Calculated properties

Compound  Space group  Case  Functional  Remark  Electronic DOS in a window of about ±0.2 eV centered on the Fermi energy [states/eV per atom]
RuNiAl  Cmcm  -  DFT-PBEsol  -  0.910
AuAg2SiSe4  I-42m  -  DFT (r2SCAN)  -  0.654
CaLa4Ag5  P4/mmm  (110) surface, 10.5 Å film  DFT-PBEsol  -  1.023
Au4In3Sb3  P3m1  (11-20) surface plane, 9.1 Å thick film  DFT-PBEsol  -  0.402
Sc2ZrGa2  P4/mbm  (101) surface plane, 12.3 Å thick film  DFT (LDA)  doubtful: the cells may differ in a second way, such as a distortion that only some of them made, so their differences needn't come from the stated change  1.130
WCrB  Pnma  (001) surface plane, 10.6 Å thick film  r2SCAN+rVV10  -  0.613
NbNi3  -  thin film exposing the (0001) face, about 13 Å thick, with tantalum in place of the outermost niobium  HISS  -  0.314
Pd3In  P63/mmc  (0001) surface, 11.3 Å film  DFT-PBEsol  doubtful  0.798